According to binary-encounter-Bethe (BEB) theory on G0W0 levels//ωB97X-D3(BJ), gaseous AlH2(NCO) (name: dihydrido(isocyanato)aluminium) (remark: not checked against measurements) has a total electron ionization cross section at 12 eV of 0.113 Å², a total electron ionization cross section at 15 eV of 0.933 Å², a total electron ionization cross section at 20 eV of 2.76 Å², a total electron ionization cross section at 30 eV of 5.45 Å², a total electron ionization cross section at 50 eV of 7.67 Å² and a total electron ionization cross section at 70 eV of 8.19 Å².

According to binary-encounter-Bethe (BEB) theory on G0W0 levels//ωB97X-D3(BJ), gaseous BMe2(OtBu) (name: (tert-butoxy)dimethylborane) (remark: not checked against measurements) has a total electron ionization cross section at 12 eV of 0.294 Å², a total electron ionization cross section at 15 eV of 2.04 Å², a total electron ionization cross section at 20 eV of 6.95 Å², a total electron ionization cross section at 30 eV of 14.2 Å², a total electron ionization cross section at 50 eV of 20.2 Å² and a total electron ionization cross section at 70 eV of 21.5 Å².